Simulation summary

K5Cl4I (space group #123) by PBE (remark: doubtful) -> hole mass (harmonic mean over directions) 0.858 m_e
Al3Nb3N8 (space group P-6) by r2SCAN (remark: doubtful) -> hole mass (harmonic mean over directions) 1.375 m_e
willemite-II Si3N4, -1% biaxial strain in the (111) plane by PBE (remark: doubtful) -> hole mass (harmonic mean over directions) 1.329 m_e, energy relative to the unstrained cell 3.810 meV/atom
GaAlBN3 (space group #8), at 16 GPa by r2SCAN+D3(BJ) (remark: doubtful) -> hole mass (harmonic mean over directions) 0.878 m_e
ScTaO4 (space group P21/c), on the lattice of YTaO4 by AM05 -> hole mass (harmonic mean over directions) 2.719 m_e
ScBAlN3 (space group #156) by LDA (remark: doubtful: the gap is so narrow that the bands may be inverted) -> hole mass (harmonic mean over directions) 0.474 m_e
SiO2 (space group #182) by revPBE (remark: doubtful) -> hole mass (harmonic mean over directions) 1.623 m_e
SnSiO4 (space group #7), +2% biaxial strain in the (001) plane, other dimensions held by LDA (remark: doubtful) -> hole mass (harmonic mean over directions) 4.262 m_e
Zn2InAl3O8 (space group #8) by PBE (remark: doubtful) -> hole mass (harmonic mean over directions) 2.043 m_e
WMoS3Se (space group P3m1) by GFN1-xTB (tight binding) -> hole mass (harmonic mean over directions) 0.671 m_e
YAl5N6 (space group #156), +4.5% biaxial strain in the (11-20) plane by PBE (remark: doubtful) -> hole mass (harmonic mean over directions) 0.813 m_e
HfTiO4 (space group #115) by PBE (remark: doubtful) -> hole mass (harmonic mean over directions) 1.233 m_e
NiWO4 (space group #13), +1.5% uniaxial strain along [001], other dimensions held by PBEsol (remark: doubtful) -> hole mass (harmonic mean over directions) 2.341 m_e
Mg2Cd2ZnHgTe6 (space group #5), +1% biaxial strain in the (100) plane by PBE+D3(BJ) -> hole mass (harmonic mean over directions) 0.163 m_e
sinoite (Si2N2O), -0.8% biaxial strain in the (001) plane by PBEsol+D3(BJ) (remark: doubtful) -> hole mass (harmonic mean over directions) 3.477 m_e
pyrochlore Y2Ge2O7 (space group Fd-3m) by LAK -> hole mass (harmonic mean over directions) 1.625 m_e
TiWO5 (space group #26) by PBE+U (remark: doubtful) -> hole mass (harmonic mean over directions) 6.512 m_e
AlPO4 (space group I-4), +2.4% uniaxial strain along [110] by PBEsol (remark: doubtful) -> hole mass (harmonic mean over directions) 3.362 m_e
Sr2ZrSnO6 (space group P4/mmm) by r2SCAN -> hole mass (harmonic mean over directions) 1.419 m_e
NaKTaNbO6 (space group #146) by r2SCAN+rVV10 (remark: doubtful) -> hole mass (harmonic mean over directions) 1.778 m_e
ZnSiO3 (space group #8), +2% uniaxial strain along [001] by PBE+D3 (remark: doubtful) -> hole mass (harmonic mean over directions) 1.437 m_e
HfTiS4 (space group P3m1) by LDA (VWN) -> hole mass (harmonic mean over directions) 0.619 m_e
NaCuCl2 (space group #166) by r2SCAN (remark: doubtful) -> hole mass (harmonic mean over directions) 3.772 m_e
3R-MoSSe (space group R3m), -2% biaxial strain in the (0001) plane by PBE -> hole mass (harmonic mean over directions) 0.931 m_e